We ran a mean-field microkinetic model on r2SCAN+rVV10//rev-vdW-DF2 (worse than guessing on published processes) on Ru growth on Ru(10$\bar{1}$5) by thermal ALD, half-cycle A: Ru(Me-amd)2(CO)$_{2}$, half-cycle B: O$_{3}$ (doses: 10 Pa for 2 s then 100 Pa for 10 s, with 5 s purges, Me-amd: N,N'-dimethylacetamidinate) (remark: this model missed its lab check; every site acts as a step edge in the model; the precursor already loosens a ligand as it lands; the model has no sink for the precursor's carbon, so any that stays limits growth; saturation is unsure, as dense layers rebuild the surface) and found that its bottom of the ALD process temperature window, scan of 50–400 °C is 225 °C. When thermal ALD of Rh on Rh(100) from Rh(EtCp)(chd), then O3 (doses: 10 Pa for 2 s then 100 Pa for 10 s, with 5 s purges, chd: 1,3-cyclohexadiene) is calculated with a mean-field microkinetic model on r2SCAN+rVV10//rev-vdW-DF2 (worse than guessing on published processes) (remark: this model missed its lab check; the model has no sink for the precursor's carbon, so any that stays limits growth; saturation is unsure, as dense layers rebuild the surface), the bottom of the ALD process temperature window, scan of 50–400 °C is 225 °C. We ran a mean-field microkinetic model on optB88-vdW//rev-vdW-DF2 (worse than guessing on published processes) on Ir growth on Ir(211) by thermal ALD with alternating Ir(CH2CHCHCH2)Cp and O$_{3}$ pulses (doses: 10 Pa for 2 s then 100 Pa for 10 s, with 5 s purges) (remark: this model missed its lab check; every site acts as a step edge in the model; the precursor already loosens a ligand as it lands; the model has no sink for the precursor's carbon, so any that stays limits growth; crowding rests on a rough rule; saturation is unsure, as dense layers rebuild the surface) and found that its bottom of the ALD process temperature window, scan of 50–400 °C is 200 °C. When thermal ALD of Pt on Pt(111) from Pt(CH3)2(cod), then CH3CH2I, then H2 (doses: 10 Pa for 2 s then 100 Pa for 10 s then 100 Pa for 10 s, with 5 s purges, cod: 1,5-cyclooctadiene) is calculated with a mean-field microkinetic model on r2SCAN+rVV10//rev-vdW-DF2 (worse than guessing on published processes) (remark: this model missed its lab check; the precursor already loosens a ligand as it lands; the model has no sink for the precursor's carbon, so any that stays limits growth), the bottom of the ALD process temperature window, scan of 50–400 °C is 275 °C. When thermal ALD of Ni onto the Ni(111) surface, NiCp(NO) pulse then HCHO pulse (doses: 10 Pa for 2 s then 100 Pa for 10 s, with 5 s purges) is calculated with a mean-field microkinetic model on RPBE//rev-vdW-DF2 (worse than guessing on published processes) (remark: this model missed its lab check; the model has no sink for the precursor's carbon, so any that stays limits growth), the bottom of the ALD process temperature window, scan of 50–400 °C is 400 °C. When thermal ALD of Ti$_{5}$Si$_{3}$ on Si/Ti-terminated Ti$_{5}$Si$_{3}$(0001) using TiF$_{4}$, SiH$_{4}$ and H$_{2}$ in sequence (doses: 10 Pa for 2 s then 100 Pa for 10 s then 100 Pa for 10 s, with 5 s purges) is calculated with a mean-field microkinetic model on RPBE//rev-vdW-DF2 (worse than guessing on published processes) (remark: this model missed its lab check; some by-products' volatility is assumed), the bottom of the ALD process temperature window, scan of 50–400 °C is 200 °C and the upper temperature limit of the ALD window (scanned from 50 to 400 °C) is 200 °C. We ran a mean-field microkinetic model on r2SCAN+rVV10//rev-vdW-DF2 (worse than guessing on published processes) on MoCl$_{4}$/Si$_{3}$H$_{8}$ thermal ALD of MoSi$_{2}$ on Mo/Si-terminated tetragonal MoSi$_{2}$(110) (doses: 10 Pa for 2 s then 100 Pa for 10 s, with 5 s purges) (remark: this model missed its lab check; a dose's limit may be the assumed depth at some temperatures) and found that its bottom of the ALD process temperature window, scan of 50–400 °C is 250 °C.